Computed values

Q: What does RPBE ΔSCF on r²SCAN+rVV10 geometries give for a surface Co atom (bonded to 7 Si, and to Br of the adsorbate; 0.5 Å below the adsorbate-free surface's top heavy atom; one of 2 alike) beside intact adsorbed TiBr4 on clean Si-Co-Si trilayer-terminated CoSi2(111) (surface coverage 0.91 nm⁻²) (remark: its lab check passed, but had no case like this; partly dissociated, with a bond stretched by over 18%; its calibration, in a metal, may not carry over; at best metastable, as a reacted form is lower)?
A: The Co 2p3/2 core-level binding energy (CLBE, Fermi-level reference, aligned to one measured peak) is 778.28 eV.

Q: What does RPBE//rev-vdW-DF2 give for *MoI2 + *H → *MoI + *HI on Mo(111)?
A: The E_a relative to separately adsorbed reactants is 2.55 eV.

Q: What does PBEsol ΔSCF on r²SCAN+rVV10 geometries give for an N atom (in a molecule with no bond to the surface; bonded to H, N and C; donating an H bond to O) of intact adsorbed benzotriazole on trimethylsilylated α-cristobalite SiO2(101) (2.4 OSiMe3/nm², 2.4 OH/nm²) (surface coverage 0.61 nm⁻²) (remark: not checked against measurements; one of several forms of this termination)?
A: The core-level N 1s binding-energy shift (relative to N bonded to H, C and N in gaseous benzotriazole) is -0.97 eV.

Q: What does ωB97M-V/SMD//B3LYP-D4 give for the Ge–Si bond oxidation reaction between Ge(OH)3-SiH3 (cluster representation of SiGe) and the aqueous H2O2/HCl system (3 more explicit waters, c(etchant) = 1 mol/L, etchant preassembled, oxidation in multiple steps) (remark: this method missed its lab check; ωB97M-V's barriers for Ge and SiGe are far above those from measured etch rates)?
A: The electronic part (gas phase) of the Gibbs activation barrier at 25 °C is 113.5 kJ mol⁻¹, the continuum solvation contribution to the Gibbs energy of activation at 25 °C is -15.4 kJ mol⁻¹, the ZPE contribution to ΔG‡ at 25 °C is -7.5 kJ mol⁻¹, the thermal enthalpy term in the activation free energy at 25 °C is -1.0 kJ mol⁻¹ and the ΔG‡ − ΔH‡ at 25 °C (entropic term, −TΔS‡) is 3.7 kJ mol⁻¹.

Q: What does ωB97M-V/C-PCM//B3LYP-D4 give for the wet-etch cleavage of the Si–O linkage of the Si cluster SiH(SiH3)2–OH by water in aqueous medium (neat H₂O, associative path, 3 added explicit H₂O) (remark: this method missed its lab check)?
A: The ΔG_RC relative to isolated reactants (T = 25 °C) is 15.7 kJ mol⁻¹, the ΔG of the first intermediate (adduct) vs. separated reactants at 25 °C is 100.3 kJ mol⁻¹, the ΔG(IM2) relative to isolated reactants (adduct, T = 25 °C) is 85.1 kJ mol⁻¹, the Gibbs free energy of TS3 (Si-O bond cleavage) relative to the separated reactants at 25 °C is 88.4 kJ mol⁻¹ and the ΔG(separated reactants → product complex) at 25 °C is 14.8 kJ mol⁻¹.

Task: estimate the r2SCAN meta-GGA result for an isolated 0.87 nm thick (111) slab of orthorhombic titanium disilicide (TiSi2) (Fddd, No. 70) (a < b < c setting, 14 atomic layers, Si-terminated on both faces with the cut 0.28 Å above the next Si layer, ordered Cl adlayer of 4.4 atoms/nm² on the top face, 300 K, current along [1-10]) (remark: not checked against measurements; for the clean film: partly reconstructed from the ideal cut).
Answer: ballistic conductance relative to the clean film along the same crystal direction 0.850

Q: What does HSE06 ΔSCF give for a Hf atom (bonded to 6 O at 1.95 to 2.47 Å; 2.5 Å from the defect's centre; 0.6 Å into the amorphous HfO2 from the SiO2/HfO2 interface nearest the channel's upper face) at an O vacancy (charge 0; 1.6 Å into the amorphous HfO2 from the SiO2/HfO2 interface nearest the channel's upper face) in a stack of HfO2/SiO2/(001) Si heterostructure (remark: atoms' shifts narrowly missed their lab check; one small model of the interface; atoms move off their sites; the defect has rebonded away from its first site; a final state kept from drawing electrons into an empty level; the frozen core made Hf's shifts 21% too large in test molecules)?
A: The Hf 4f XPS peak shift toward higher binding energy from the average position inside the amorphous HfO2 before the defect is introduced is -0.38 eV.

Q: What does HSE06 ΔSCF on r²SCAN geometries give for Re replacing Ga in cubic gallium monoarsenide (charge 0, atom: Ga with 4 As at 2.45 to 2.48 Å, 4.0 Å from the defect) (remark: such values missed their lab check, which had only other elements; one k-point can split like atoms by about 0.3 eV)?
A: The Ga 2p core-electron binding energy shift (ΔCEBE) relative to the pristine lattice is -0.11 eV.

Q: What does r2SCAN meta-GGA give for oxygen interstitial near the heterointerface of an amorphous Al2O3 film on amorphous InGaZnO4 (host a-InGaZnO4, depth from interface 1: 4.4 Å, bonded neighbors: 2 O at q = +2, 2 Ga and 1 Zn at q = -2) (remark: one site in one model; the defect moves or rebonds away from this site; not converged with the cell's size; its depth differs with its charge; the same calculation in HSE06 missed its lab check)?
A: The U_eff (q = 0) is 0.86 eV.

Q: What does ωB97M-V/SMD//B3LYP-D4 give for the Ga-P bond-breaking step in wet etching of GaP (modeled by the Ga(OH)2(H2O)-PH2 cluster) by liquid water (hydrolysis pathway, in pure water, 6 extra water molecules treated explicitly) (remark: this method missed its lab check; includes the metal's uptake of water; the metal may hold too few waters)?
A: The G_rel of the intermediate (bond retained, no new ligand but H₂O on the metal, T = 25 °C, isolated reactants as zero) is -2.8 kJ mol⁻¹.

Task: estimate the HSE06-D3(BJ)//r²SCAN+rVV10 result for the etch step HBr(g) → Br (on 1 Zr) + H (on 1 O) (HBr splitting its H-Br bond, starting over Zr and O) on fluorinated monoclinic ZrO2(001), with 7.5 bridging F per nm² (1.07 nm² surface cell).
Answer: calculated electronic gap of the starting thin slab model, counting surface states 5.55 eV, pre-reaction highest occupied energy level of the slab with respect to vacuum -8.92 eV, slab LUMO energy vs. vacuum before the reaction step -3.36 eV and calculated thin-slab band gap including surface states with the products adsorbed 4.12 eV

Q: What does r²SCAN+rVV10 give for AlN:Sr,Sn (12.5 and 12.5 cat%, respectively), layered hexagonal structure with the layers fixed flat (unstressed, disorder represented by a single Al36Sr6Sn6N48 quasirandom cell)?
A: The Bader charge of Al (average) is 2.50 e, the Bader charge of Sn (average) is 2.10 e, the Bader charge of Sr (average) is 1.41 e and the Bader charge of N (average) is -2.31 e.

Q: What does r²SCAN + one-dimensional multiphonon theory with HSE06 coupling give for S on O's site next to interstitial H in beta-Ga2O3 (C2/m) (on the O site with 3 Ga neighbours at a mean 1.91 Å, net spin 1 μB at charge +2 and 0 μB at charge +1) (remark: one charge is never the lowest (negative U); the pair isn't bound at some charges; the host also self-traps holes; from an extrapolated curve; the repulsion is overstated; such values missed their lab check badly, and real capture can be far faster)?
A: The direct multiphonon hole capture cross-section at 300 K, charge state +1 is 1.8e-22 cm².

Q: What does binary-encounter-Bethe (BEB) theory on G0W0 levels//ωB97X-D3(BJ) give for gaseous GaMe3(NMe3) (name: trimethyl(trimethylamine)gallium) (remark: not checked against measurements)?
A: The total ionisation cross section σ_ion for 70 eV electrons is 24.7 Å², the total ionisation cross section σ_ion for 100 eV electrons is 24.0 Å², the total ionisation cross section σ_ion for 200 eV electrons is 19.2 Å², the total ionisation cross section σ_ion for 500 eV electrons is 11.5 Å² and the total ionisation cross section σ_ion for 1000 eV electrons is 7.06 Å².

Task: estimate the rev-vdW-DF2 result for a bilayer of GaSe-type GaInTe2 (Te-Ga-In-Te from the bottom) on GaSe-type GaInTe2 (Te-In-Ga-Te from the bottom) in AbbA BaaB stacking (bottom-up stacking notation, uppercase anions) (remark: not checked against measurements).
Answer: in-plane rigid-layer mode frequency 11.4 cm-1 and layer-breathing phonon frequency with the layers treated as rigid 21.0 cm-1

Q: What does PBE0-D3(BJ)/SMD//B3LYP-D4 give for the aqueous cleavage of the Si-Si bond of Si(OH)F-Si on an edge of a ten-atom cage cut from silicon and capped with H, as on a (100) face (a cluster model of silicon) by HF2⁻ with NH4⁺ (3 further explicit waters, etchant at 1 mol/L, its parts already together, associative path) (remark: this method missed its lab check; in ωB97M-V/SMD it lies below a neighboring minimum, so is no barrier from that side)?
A: The Gibbs free energy change at 25 °C from the separated reactants to the third transition state (2 H transfers) is 30.1 kJ mol⁻¹.